Simulation summary

| crystal | space group | case | functional | remark | sodium–carbon distance for the 4 closest carbon neighbors [angstrom] | radial force constant kr between Na and each of its 4 nearest C neighbours [eV/Å²] |
|---|---|---|---|---|---|---|
| 3C-SiC | F-43m, no. 216 | Na substituting for Si (Na_Si), neutral, 3 unpaired electrons | DFT-PBEsol | from a small supercell, whose images affect the defect strongly | 2.20 | 5.2 |